DFT results

Within PET-OMat-S (machine-learned potential), Hf6Sb2As (space group P-62m) is found to have an elastic constant C44 of 68.15 GPa, a Poisson's ratio (Hill average) of 0.331, a longitudinal speed of sound in a polycrystal of 3.907 km/s, a transverse speed of sound in a polycrystal of 1.964 km/s and an elastic Debye temperature of 237.2 K.